AM05 gives monoclinic Ti4Al3Si5 [Cm] (remark: doubtful: it includes the strain energy of another functional's geometry) an energy of mixing from TiSi2 and TiAl2 in the Cmcm structure of -6.265 meV/atom.